[DFT (r2SCAN)] orthorhombic Mn₅Fe₆Si in Immm: calculated density = 7.768 g/cm3, average nearest-neighbor distance ⟨dNN⟩ = 2.434 Å, length of lattice vector a = 3.997 Å, cell length b = 5.659 Å, c-axis length = 12.06 Å, ⟨d⟩ from the Fe site to its 8 NNs = 2.453 Å
[r2SCAN-L] tetragonal Rh₂CoAl₄ in P4/mmm: formation energy = -0.8 eV per atom
[PET-OMat-S (machine-learned potential)] tetragonal ordered HfIrCoIn₀.₅Ga₀.₅ in P4̄m2 (remark: without LO-TO splitting): ω_max(Γ) = 200 cm⁻¹
[DFT (PBEsol)] tetragonal Y₃AgO in P4/mbm: bulk modulus = 89 GPa